Within DD-PBE0 on HSE06 geometries, B on C's site next to Si on C's site in 4H-SiC [P63mc] (4H polytype, charge 0, spin 1/2, on the quasi-cubic site of C and the quasi-cubic site of C, about C1 symmetry, nucleus: C with 4 Si at 1.88 to 1.90 Å, 6.15 Å from the atom with the most spin) is found to have an isotropic ¹³C hyperfine coupling a of 12.9 MHz, an axial ¹³C hyperfine coupling b (A∥ = a + 2b) of 4.11 MHz and a net spin on the atom (in its Voronoi cell) of 0.040 electrons.
Within r²SCAN, an O atom (bonded to 3 In; 2.75 Å from the defect) at interstitial H (charge -1; as H on metal; nearest metals Zn at 1.7 Å, In at 2.1 Å, In at 3.0 Å, Zn at 3.3 Å and In at 3.9 Å) in amorphous In-Zn mixed oxide with a molar In-to-Zn ratio of 2:1 (remark: such values missed their lab check; a learned potential made the glass; usually not the lowest form at this charge) is found to have a quadrupole coupling C_Q of ¹⁷O of 4.68 MHz and a field-gradient asymmetry η of 0.39.
Within DFT-LDA, Sr:Hf0.5Zr0.5O2 in the antipolar Pbca phase, 3.12 cation% Sr, with compensating V_O on 1.56% of O sites (in-plane cell vectors of the polar phase's (001) plane scaled by -3% biaxial strain, own orientation of lowest energy, one special quasi-random Zr16Hf15SrO63 cell) (remark: not checked against measurements) is found to have an energy relative to the polar Pca21 film of -87.2 meV per formula unit.
Within GGA-PBEsol, polar orthorhombic (Pca21) Hf0.5Zr0.5O2 with Ge on 6.25% of the cation sites and Ti on 6.25% of the cation sites (stress-free, one quasi-random Hf14Zr14Ge2Ti2O64 cell, uniform polarization reversal with the polar and spacer layers swapping roles) (remark: not checked against measurements) is found to have an energy of the reversed state relative to the start, with the dopants left in place of -1.5 meV per formula unit and a spontaneous polarization (half the charge switched along c) of 42.8 μC/cm².
Within r2SCAN+rVV10 on rev-vdW-DF2 geometries, an ordered monolayer of the phosphonic acid C18H39O3P (R-PO(OH)2 → RPO3H* + H*, R = octadecyl, H* on a surface anion) on bare (110) surface of RuO2 (remark: this kind of calculation missed its lab check; r2SCAN+rVV10's magnetism here may be an artefact; at one density or more, not every molecule is bonded to the surface; at one density or more, protons moved, so the layer isn't quite the equation's product; at one density or more, without spin, though the layer may be magnetic; at one density or more, a proton has passed between the heads, so the equation gives their average form) is found to have a packing density with the lowest energy per molecule (out of 2.55, 3.4 and 5.1) of 2.55 molecules/nm².
Within r²SCAN, a vacancy of O next to interstitial H in cubic Y2O3 [Ia-3] (charge +1, C1 symmetry, local vibrational mode: the 2nd highest of 3) (remark: the H fills the vacancy) is found to have a share of the mode's kinetic energy (on the defect's H) of 0.95 and an angle of the motion from a ⟨110⟩ direction (for the defect's H) of 22 degrees.
An Ir_{Al} center in w-aluminium nitride (net spin moment: 2 μB for charge 0, 3 μB for charge -1) was studied in DD-r2SCAN (remark: from an extrapolated curve; such barriers missed their lab check, and real ones can be far lower), where its classical capture barrier from the configuration-coordinate curves (hole capture at charge -1) equals 2.16 eV.
gaseous CuHF (name: fluorohydridocopper) was studied in binary-encounter-Bethe (BEB) theory on Hartree-Fock orbitals with an ωB97M-V threshold (remark: not checked against measurements), where its peak total electron-impact ionization cross section equals 4.67 Å².
Within HISS + transition-state theory with a kT/h prefactor, a dangling bond on an As atom bonded to two Ga and one As, near the interface of Al2O3 deposited on the As-terminated GaAs(001) surface (1.6 Å into the GaAs from interface 2, the lower As-terminated (001) face of GaAs against Al2O3, total charge 0, reaction: As-H → H in one of that atom's back bonds) (remark: one path at one site in one model; the bonds that change differ from those named; not checked against measurements) is found to have a log10 of the zero-point-corrected reverse rate per second (at 125 °C) of -3.6 and a log10 of the zero-point-corrected reverse rate per second (at 400 °C) of 3.4.
A Ga atom (bonded to 4 O; to 5 O without the defect; 2.08 Å from the defect) at an O vacancy (charge +2; the missing O was bonded to 4 Ga; nearest metals Ga at 2.1 Å, Ga at 2.1 Å, Ga at 2.3 Å, Ga at 2.4 Å and Ga at 3.1 Å) in Ga2O3 (amorphous) was studied in r²SCAN (remark: such values missed their lab check; a learned potential made the glass), where its quadrupole coupling C_Q of ⁷¹Ga equals -18.6 MHz and its field-gradient asymmetry η equals 0.30.
Within r²SCAN, a Sb_{C} center in hexagonal AlTa2C [P63/mmc, No. 194] (remark: not checked against measurements) is found to have a solution energy (against bulk Sb and diamond) of 9.27 eV.
Within ωB97M-V/SMD//B3LYP-D4, Si–N bond cleavage in water of the SiON model cluster Si(OSiH3)2(NH2)–NHSiH3 by HF with added HCl (1 M pre-complexed etchant, +3 explicit H2O, associative route) (remark: this method missed its lab check) is found to have an electronic energy of the third intermediate relative to the separated reactants (adduct) of -179.8 kJ/mol, an electronic energy of the fourth transition state relative to the separated reactants (Si-N breaks) of -129.3 kJ/mol and an electronic energy of the product complex relative to the separated reactants of -193.5 kJ/mol.
An O atom (bonded to 3 In and 1 Zn; 2.74 Å from the defect) at an O vacancy with one H 2.5 Å away (charge -1; as H on metal; the missing O was bonded to 3 In and 1 Zn; the metals nearest to the vacant site are In at 1.6 Å, In at 1.8 Å, Zn at 2.7 Å, In at 2.7 Å and In at 3.3 Å) in amorphous In-Ga-Zn oxide (In:Ga:Zn = 5:1:3) was studied in r²SCAN (remark: such values missed their lab check; a learned potential made the glass; metals trap two of the electrons, and in HSE06 such forms are almost never as stable as charge +1), where its quadrupole coupling C_Q of ¹⁷O equals 1.94 MHz and its field-gradient asymmetry η equals 0.71.
Fe on Ga's site next to Si on Ga's site in wurtzite GaN [P63mc] (charge +1, spin 5/2, about C1 symmetry, nucleus: Ga with 4 N at 1.94 to 1.96 Å, 3.18 Å from the atom with the most spin) was studied in HSE (remark: the isotropic part lacks core polarization), where its isotropic ⁶⁹Ga hyperfine coupling a equals 6.05 MHz and its axial ⁶⁹Ga hyperfine coupling b (A∥ = a + 2b) equals 1.07 MHz.
Within LAK on r2SCAN geometries, a Zn atom (bonded to 4 O; 3.20 Å from the defect) at interstitial H (charge -1; as H on metal; nearest metals Ga at 1.6 Å, In at 2.9 Å, In at 3.1 Å, Zn at 3.2 Å and In at 3.3 Å) in amorphous indium gallium zinc oxide with an atomic ratio of In:Ga:Zn = 10:1:1 (remark: such values missed their lab check; a learned potential made the glass; the structure isn't a minimum in HSE06; usually not the lowest form at this charge) is found to have a quadrupole coupling C_Q of ⁶⁷Zn of 26.0 MHz.
The O atom (of those within 4 Å) whose 1s level changes most at an O vacancy (charge +2) in amorphous In-Ga-Zn oxide (In:Ga:Zn = 2:3:1) was studied in HSE06 on r2SCAN geometries (remark: such values missed their lab check; a learned potential made the glass; some sites include a lasting rearrangement of the glass), where its size of the quadrupole coupling C_Q of ¹⁷O (mean over the 7 sites where it's bonded to 1 In and 2 Ga) equals 5.13 MHz and its size of the quadrupole coupling C_Q of ¹⁷O (mean over the 4 sites where it's bonded to 1 In, 2 Ga and 1 Zn) equals 2.80 MHz.
Within r2SCAN+rVV10, one Ar atom in amorphous phase of MgAl2O4 (most stable site in a single supercell, center 2.45 Å from the nearest unperturbed host atom, shortest guest–host distance d(Ar–Al) = 2.56 Å, static) (remark: a learned potential made the glass) is found to have a Bader charge of Ar of -0.09 e, a largest displacement of an atom of the glass of 0.23 Å and a strain energy of the glass of 0.31 eV.
the aqueous Y(OH)F(H2O)-OY(OH)2(H2O) + H2O2 reaction (Y–O cleaved, etchant O–O bond preserved, Y2O3 cluster model) (3 added explicit waters, c(etchant) = 1 mol/L, via initial addition of the new group to the metal) was studied in PBE0-D3(BJ)/SMD//B3LYP-D4 (remark: this method missed its lab check; includes the metal's uptake of water; the metal may hold too few waters; forms with a further bridge, which can be much lower, were left out), where its Gibbs energy of the reactant complex relative to the separated reactants (25 °C) equals -73.1 kJ/mol, its Gibbs energy of the first transition state relative to the separated reactants (Y-O forms and H transfer, 25 °C) equals -52.6 kJ/mol, its Gibbs energy of the intermediate relative to the separated reactants (with the bond whole and a new group other than water on the metal, 25 °C) equals -79.0 kJ/mol, its Gibbs energy of the second transition state relative to the separated reactants (Y-O breaks, 25 °C) equals -47.8 kJ/mol and its Gibbs energy of the product complex relative to the separated reactants (25 °C) equals -64.3 kJ/mol.
Within PBEsol ΔSCF on r2SCAN+rVV10 geometries, a surface Mo atom (bonded to H and 10 Mo; level with the adsorbate-free surface's top heavy atom; one of 4 alike) beside reacted SiH3(NEt2) (split into C4H11NSi (on Mo) and 2 × H (on Mo)) on pristine molybdenum (110) substrate (0.89 nm⁻² coverage) (remark: its lab check passed, but had no case like this; other products may be lower) is found to have a core-level Mo 3d5/2 binding energy (from the Fermi level, calibrated to one measured line) of 227.69 eV and a core-level Mo 3d5/2 binding-energy shift (relative to the substrate's own line) of -0.21 eV.
Cl-site P in free-standing BiOCl single layer was studied in r2SCAN+rVV10 + SOC (remark: a shallow level, mostly set by the cell's size; depends on the cell's size; one charge is never the lowest in HSE06 (negative U); such values missed their lab check), where its transition level above valence band (+2/+1) equals 3.01 eV, its transition level below conduction band (+2/+1) equals -0.16 eV and its transition level relative to the vacuum level (+2/+1) equals -4.73 eV.
Within harmonic transition-state theory on rev-vdW-DF2, the HCN* → CN* + H* step on the (101) face of Al/Cu-terminated θ-CuAl2 (remark: this method missed its lab check on barriers; a much lower path may exist) is found to have a log10 of the forward rate constant in s⁻¹ (200 °C) of 0.3, a log10 of the forward rate constant in s⁻¹ (300 °C) of 2.8, a log10 of the forward rate constant in s⁻¹ (400 °C) of 4.6, a log10 of the backward rate constant in s⁻¹ (300 °C, per site at unit coverages) of 4.8 and a log10 of the reaction probability per collision from the gas (300 °C) of -1.5.
Within r²SCAN, an In atom (bonded to 6 O; 3.58 Å from the defect) at an O vacancy (charge 0; the missing O was bonded to 3 In and 1 Zn; nearest metals In at 1.7 Å, Zn at 1.9 Å, In at 2.5 Å, In at 2.6 Å and In at 3.2 Å) in amorphous indium gallium zinc oxide with an atomic ratio of In:Ga:Zn = 2:1:3 (remark: not checked against measurements; a learned potential made the glass; includes a lasting rearrangement of the glass; with the core hole its sign may differ) is found to have an initial-state In 1s binding-energy shift (relative to its element's mean in the defect-free film) of -0.35 eV and an initial-state In 1s binding-energy shift (relative to the same atom without the defect) of 0.03 eV.
the gas-phase protolysis Pt(CH3)CpF2 + HF → PtCpF3 + CH4 was studied in transition-state theory with Eckart tunneling on PBE0-D3(BJ)//ωB97X-D3(BJ) (remark: the same calculation in ωB97M-V missed its lab check on rates), where its log10 of the rate constant in cm³ molecule⁻¹ s⁻¹ (100 °C, high-pressure limit) equals -43.0, its log10 of the rate constant in cm³ molecule⁻¹ s⁻¹ (200 °C, high-pressure limit) equals -36.6, its log10 of the rate constant in cm³ molecule⁻¹ s⁻¹ (300 °C, high-pressure limit) equals -32.4 and its log10 of the rate constant in cm³ molecule⁻¹ s⁻¹ (400 °C, high-pressure limit) equals -29.4.
Interstitial O (charge -2; 1.8 Å into the amorphous InGaZnO4 from the interface; nearest its centre are O at 0.0 Å, Zn at 1.9 Å and Ga at 1.9 Å) in a stack of amorphous SiO2 on amorphous InGaZnO4 was studied in PBEsol on HSE06 geometries (remark: atoms' shifts narrowly missed their lab check; one small model of the interface; includes a wider rearrangement of the stack), where its initial-state Zn 2p binding-energy shift caused by the defect (one atom 1.9 Å from the defect's centre) equals -0.50 eV, its initial-state Ga 2p binding-energy shift caused by the defect (one atom 1.9 Å from the defect's centre) equals -0.96 eV, its initial-state In 3d binding-energy shift caused by the defect (one atom 2.0 Å from the defect's centre) equals -0.65 eV, its initial-state O 1s binding-energy shift caused by the defect (one atom 2.6 Å from the defect's centre, the lower in value of 2 sorts there) equals -0.90 eV, its initial-state O 1s binding-energy shift caused by the defect (one atom 2.6 Å from the defect's centre, the higher in value of 2 sorts there) equals -0.62 eV and its initial-state O 1s binding-energy shift caused by the defect (one atom 2.7 Å from the defect's centre) equals -0.76 eV.
adsorbed Al(N(CH3)2)2[MeC(NMe)2] on the aluminum/cobalt-terminated (110) surface of CoAl (Me-amd: N,N'-dimethylacetamidinate) was studied in detailed balance with unit sticking on rev-vdW-DF2 (remark: this method missed its lab check on binding energies), where its log10 of the desorption rate constant in s⁻¹ (200 °C) equals -0.8.
The reaction O-H* + SiH3(NEt2) → O-SiH3* + HNEt2 (first ligand exchange) on α-cristobalite SiO2(101) with a single-silanol surface concentration of 4.9 × 10¹⁴ cm⁻² (in-plane supercell area of 1.63 nm²) was studied in rev-vdW-DF2//r2SCAN+rVV10 (remark: not checked against measurements), where its adsorption energy before reaction (negative if bound) equals -0.81 eV, its reaction energy (from the separated reactants to the separated products) equals -0.57 eV, its reaction energy (from the separated reactants to the separated products, at the best site found) equals -0.66 eV, its reaction energy (from the separated reactants to the adsorbed products, before desorption) equals -1.28 eV and its desorption energy of the gaseous product equals 0.70 eV.
A Sb_{Hf} center in tetragonal hafnium(IV) silicate [I41/amd, No. 141] (charge 0, spin 1/2, about D2d symmetry, nucleus: Sb with 8 O at 2.15 to 2.32 Å, part of the defect and with the most spin) was studied in PBEsol on HSE06 geometries (remark: this charge is never the stable one), where its quadrupole coupling eQVzz/h of ¹²¹Sb equals -44.5 MHz and its net spin on the atom (in its Voronoi cell) equals 0.319 electrons.
Within r2SCAN+rVV10, a single Ru adatom on Ta(110) with Co in a quarter of its top layer (remark: not checked against measurements; the adatom is metastable, as it's lower once it enters or rearranges the surface; it may sink or react before it hops; it's partly embedded in the top layer; the slab's magnetism may be an artefact; the added element's arrangement is assumed) is found to have a hopping diffusion barrier in the easiest direction of 1.133 eV and a barrier for exchange with a surface atom of 0.269 eV.
Within r²SCAN, an O vacancy with 2 N in place of 2 O beside it near the interface of Al2O3 on cation-terminated In0.5Ga0.5As(001) (0.1 Å into the In0.5Ga0.5As from interface 1, the upper cation-terminated (001) face of In0.5Ga0.5As against Al2O3) (remark: one site in one model; shallow levels aren't counted) is found to have a stable charge across the gap of In0.5Ga0.5As of 0.00 e.
An O atom (bonded to 4 In; 3.31 Å from the defect) at interstitial H (charge -1; as H on metal; nearest metals Zn at 1.8 Å, In at 2.0 Å, In at 3.3 Å, In at 3.3 Å and In at 3.4 Å) in amorphous In-Zn mixed oxide with a molar In-to-Zn ratio of 5:1 was studied in LAK on r2SCAN geometries (remark: such values missed their lab check; a learned potential made the glass; usually not the lowest form at this charge), where its quadrupole coupling C_Q of ¹⁷O equals -1.82 MHz.
The W_{Hf}-Si_{Hf} associate in monoclinic hafnium dioxide (N↑ − N↓ equivalent to 1 μB at q = +1 and 2 μB at q = 0, higher-lying local minimum at q = +1) was studied in DD-r2SCAN (remark: the carrier changes its orbital on the way; the host also self-traps holes; from an extrapolated curve; such barriers missed their lab check, and real ones can be far lower), where its classical capture barrier from the configuration-coordinate curves (hole capture at charge 0) equals 1.87 eV.
AlEt3 adsorbed on θ-TaN(0001), with a full layer of NH in the places of the next N (molecular adsorption, coverage 1.12 nm⁻²) was studied in vdW-DF2 (remark: an idealized termination), where its shortest bond from adsorbate Al to surface N equals 2.23 Å.